Simulation summary

Formula & Space group & System & Theory & Remark & Result \\
\hline
tetragonal AgPd$_{12}$Y$_{3}$ & P4/mmm & neutral Ag-on-Y antisite defect (site 2 of 2), cell size N$_{atoms}$ = 32 & AM05 & - & average DOS within approximately ±0.4 eV of the Fermi level 0.790 states/eV per atom \\
LuSeH & P-6m2 & - & PBEsol & - & cell volume per atom 15 Å3/atom \\
tetragonal AlPt$_{2}$CaSi & P4/nmm & (100) slab, 12.4-Å-thick slab & r2SCAN+SOC & - & work function 4.0 eV \\
hexagonal AuYSi & P$\bar{6}$m2 & - & MS1 & - & calculated band gap 0.0 eV \\
hexagonal Zn$_{2}$Ag$_{3}$Sc & P6$_{3}$/mmc & (10$\bar{1}$0) slab, 11.6-Å-thick slab & HSE06 & doubtful: it includes the strain energy of another functional's geometry & surface energy 1.1 J/m² \\
rhombohedral GaCoV$_{3}$Se$_{8}$ & R3m & - & LDA & - & highest spin moment of any atom 0.584 Bohr magnetons \\
monoclinic Pd$_{2}$GeO$_{6}$ & C2/m & nanosheet, layer number N = 1 & rVV10 & - & CBM effective mass 1.64 m_e \\
tetragonal RuMg$_{3}$ & I4/mmm & (100) slab, 6.1-Å-thick slab & HISS & - & calculated band gap 0.0 eV \\
orthorhombic ZnPtSr$_{2}$ & Amm2 & Hg substitutional on Zn, sublattice concentration 1/6 & OFR2 & doubtful: it includes the strain energy of another functional's geometry & substitution energy -0.3 eV \\
cubic Cr$_{3}$W & Fm$\bar{3}$m & neutral Cr vacancy (next to 8 Cr), cell size N$_{atoms}$ = 32 & PBEsol & doubtful & average DOS within approximately ±0.4 eV of the Fermi level 0.765 states/eV per atom \\
trigonal Zn$_{2}$CdCuO$_{4}$ & P3m1 & F substitutional on O (next to 3 Cd and 1 Cu), 6.25% F substitution & HSE06 & - & net spin magnetic moment per cell 3.108 Bohr magnetons; highest spin moment of any atom 0.709 Bohr magnetons \\
TiNb2Si2 & P4/mbm & Al substituting for Si, 1 in 12 & r²SCAN & - & average DOS within approximately ±0.4 eV of the Fermi level 0.305 states/eV per atom \\
ScPd2Zn3 & P6/mmm & Au substituting for Zn, 1 in 18 & WC & - & average DOS within approximately ±0.4 eV of the Fermi level 0.537 states/eV per atom \\
orthorhombic Sn$_{2}$Zn$_{2}$Sr$_{3}$ & Immm & neutral Sn self-interstitial, cell size N$_{atoms}$ = 35 & HSE06 & - & average DOS within approximately ±0.4 eV of the Fermi level 0.347 states/eV per atom \\
trigonal NiCo$_{2}$TaSi$_{5}$ & P3m1 & (11$\bar{2}$0) slab, 5.7-Å-thick slab & TASK & - & work function 4.5 eV \\
orthorhombic InHg$_{2}$CuS$_{4}$ & Pmn2$_{1}$ & Ni substitutional on Cu, sublattice concentration 1/4 & B3LYP & - & calculated widest band gap in the vicinity of the Fermi level 0.594 eV; calculated energy of the lowest unoccupied state relative to the highest occupied state 0.594 eV; net spin magnetic moment per cell 1 Bohr magnetons; highest spin moment of any atom 0.914 Bohr magnetons \\
monoclinic ZrHf$_{3}$S$_{2}$Se$_{6}$ & Pm & nanosheet, layer number N = 1 & LDA & - & directionally averaged hole effective mass (harmonic mean) 0.174 m_e \\
RuAl2 & I4/mmm & As substituting for Al, 1 in 18 & TM & doubtful: it includes the strain energy of another functional's geometry & substitution energy 1.2 eV \\
orthorhombic cobaltous chromate (CoCrO$_{4}$) & Cmcm & (110) slab, 4.5-Å-thick slab & r²SCAN & - & E$_{vac}$ − E$_{CBM}$ 6.1 eV \\
triclinic RuTi$_{6}$Si$_{11}$ & P1 & near pair & HSE06 & - & average DOS within approximately ±0.4 eV of the Fermi level 0.351 states/eV per atom \\
monoclinic Al$_{2}$CoSi$_{2}$ & C2/m & (010) slab, 3.7-Å-thick slab & HSE06 & - & calculated band gap 0.0 eV \\
trigonal CuSrO$_{6}$I & P312 & (11$\bar{2}$0) slab, 10.3-Å-thick slab & HSE06 & - & calculated band gap 2.3 eV \\
monoclinic LuNa$_{3}$As$_{2}$ & C2/m & - & HSE06 & - & calculated band gap 1.4 eV \\
YIr4Ge6 & I-42m & (100) surface, 9.9 Å film & HSE06 & - & work function 4.6 eV \\